First-principles data

Calculations on the reaction [C4H9O3P]H* + MoO2Cl2 → [C4H9O3P]MoOCl2(OH)* at a full inhibitor layer of butylphosphonic acid (bound by BuPO3H2 → PC4H10O3* + ½ H2; 5.9 per nm²) on bare Mo(110) surface (supercell area 1.54 nm², p_gas = 10 Pa) with transition-state theory on r²SCAN+rVV10 (remark: not checked against measurements; a higher saddle may lie on the way; with estimated vibrations) yield a log10(k_rev/s⁻¹) at 400 °C of -4.8 and a lg of the reactive collision probability at the surface at 400 °C of -19.7.
With HSE06 (partly with r²SCAN force constants) + T-matrix and Boltzmann transport, we obtain for Sn on the B site (SnB) in cubic boron monoarsenide (defect charge +1, carrier-phonon scattering not included) (remark: the same calculation in r2SCAN missed its lab check on dopants that give free carriers; from a small supercell, whose images affect the defect strongly) a κ_lat(300 K) at a defect concentration of 1×10¹⁷ cm⁻³ of 1580 W/(m K), a lattice component of the thermal conductivity at 300 K with 1 × 10¹⁸ defects per cm³ of 1310 W/(m K), a phononic thermal conductivity at 300 K with 1 × 10¹⁹ defects per cubic centimetre of 567 W/(m K), a lattice thermal conductivity κ_L (300 K, 1e20 defects/cm³) of 146 W/(m K) and a phonon thermal conductivity at 300 K and a defect density of 1 × 10²¹ cm⁻³ of 44.2 W/(m K).
Calculations on the dissociation of adsorbed CH3NH into adsorbed CH3 and NH on the Si-terminated (112) surface of tetragonal WSi2 with r²SCAN+rVV10//rev-vdW-DF2 (remark: not checked against measurements) yield a reaction energy at infinite separation of the adsorbed species of -0.88 eV.
With LC-ωPBE-D3(BJ)/SMD//B3LYP-D4, we obtain for Si–O bond cleavage in Si(OH)F2-OSiH3 (a cluster model of SiO2) by HF2⁻ in aqueous solution (6 extra explicit H2O, [etchant] = 1 M, associative pathway) (remark: this method missed its lab check; in ωB97M-V/SMD it lies below a neighboring minimum, so is no barrier from that side) a ΔG‡ for H transfer via TS3 measured from the separated reactants at 25 °C of -5.8 kJ/mol.
With DFT (PBEsol), we obtain for a TiO2/HfO2 superlattice (rutile phase, (101) stacking) (repeated bilayer of 1 and 1 cation planes, free of stress, Pc, expressed in the ideal rutile basis) (remark: not checked against measurements) a lattice parameter along the a axis of 4.709 Å, a cell length b of 4.733 Å, a length of lattice vector c of 3.087 Å, a V/Z of 34.40 Å³ and a maximum deviation of the cell angles from 90° of 0.4 °.
Calculations on MoO2Cl2 adsorbate on a bare m-HfO2(001) slab (coverage 0.95 per nm², reacted: split into MoO2Cl (on Hf and O) and Cl (on Hf), 1 Mo-Cl bond opened) with rev-vdW-DF2//r²SCAN+rVV10 (remark: not checked against measurements; the surface is metastable, as it has a lower form; other products may be lower) yield a reactive adsorption energy from the gas (negative if exothermic) of -3.62 eV.
With rev-vdW-DF2, we obtain for CHC adsorbed on Si-terminated NbSi2(10-12) a net charge of the adsorbed species by Bader analysis of -2.32 e, a work function change upon adsorption at one adsorbate per 1.53 nm² of -0.09 eV and a highest adsorbate normal-mode frequency (harmonic approximation) of 2996 1/cm.
Calculations on the reaction Ru(EtCp)(dmpd)* → Ru(cyclo[C(CHCH3)CHCHCHCH])(dmpd)* + H* on Ru(0001) precovered with 1.3 (EtCp) per nm² (1.59 nm² cell, dmpd: 2,4-dimethylpentadienyl) with rev-vdW-DF2 (remark: this method missed its lab check on clean surfaces' barriers) yield an activation energy from the adsorbed reactant of 0.46 eV and a transition-state destabilization relative to the clean surface, both energies referenced to the gas (positive = less stable) of 0.45 eV.